Q: What does r2SCAN on r2SCAN+rVV10 geometries give for a surface Hf atom (bonded to 6 O, and to Cl of the adsorbate; 1.5 Å below the adsorbate-free surface's top heavy atom) beside reacted HCl (split into Cl (on Hf) and H (on O)) on hydroxylated (-111) surface of monoclinic HfO₂ with 2.3 terminal and 2.3 bridging OH groups per nm² (adsorbate coverage of 0.76 per nm²) (remark: other products may be lower)?
A: The Q_Bader of Hf (ground state) is 2.64 e and the Bader charge on Hf in the core-hole state, including the charge of the hole is 2.75 e.